formula, symmetry, method, result
Y2CuAuAl6, P4mm, DFT (r2SCAN), states at the Fermi level per eV per atom of its element (Y 4d) 0.46; states at the Fermi level per eV per atom of its element (Cu 3d) 0.052; states at the Fermi level per eV per atom of its element (Au 5d) 0.050; states at the Fermi level per eV per atom of its element (Al 3p) 0.18
Y12MgCo6, Im-3, DFT (r2SCAN), states at the Fermi level per eV per atom of its element (Y 4d) 1.00; states at the Fermi level per eV per atom of its element (Co 3d) 0.69
NdNi2In, Pmma, DFT (r2SCAN), states at the Fermi level per eV per atom of its element (Nd 5d) 0.57; states at the Fermi level per eV per atom of its element (Ni 3d) 0.50; states at the Fermi level per eV per atom of its element (In 5s) 0.037; states at the Fermi level per eV per atom of its element (In 5p) 0.33
La2Bi2TeSe, P4mm, r²SCAN+rVV10, states at the Fermi level per eV per atom of its element (La 5d) 0.035; states at the Fermi level per eV per atom of its element (La 4f) 0.015; states at the Fermi level per eV per atom of its element (Bi 6s) 0.020; states at the Fermi level per eV per atom of its element (Bi 6p) 0.21; states at the Fermi level per eV per atom of its element (Te 5s) 0.00; states at the Fermi level per eV per atom of its element (Te 5p) 0.017
Mg4PdGa3, Pmm2, DFT (r2SCAN), states at the Fermi level per eV per atom of its element (Pd 4d) 0.16; states at the Fermi level per eV per atom of its element (Ga 4s) 0.068; states at the Fermi level per eV per atom of its element (Ga 4p) 0.45
SrCu2GeP, I4mm, DFT (r2SCAN), states at the Fermi level per eV per atom of its element (Sr 4d) 0.19; states at the Fermi level per eV per atom of its element (Cu 3d) 0.11; states at the Fermi level per eV per atom of its element (Ge 4s) 0.019; states at the Fermi level per eV per atom of its element (Ge 4p) 0.45; states at the Fermi level per eV per atom of its element (P 3p) 0.18
Ca2MgPd3Sn4, P-4m2, DFT (r2SCAN), states at the Fermi level per eV per atom of its element (Ca 3d) 0.35; states at the Fermi level per eV per atom of its element (Pd 4d) 0.26; states at the Fermi level per eV per atom of its element (Sn 5s) 0.057; states at the Fermi level per eV per atom of its element (Sn 5p) 0.60
Sc2NSe, R-3m, DFT (r2SCAN), states at the Fermi level per eV per atom of its element (Sc 3d) 0.74; states at the Fermi level per eV per atom of its element (N 2p) 0.059; states at the Fermi level per eV per atom of its element (Se 4p) 0.083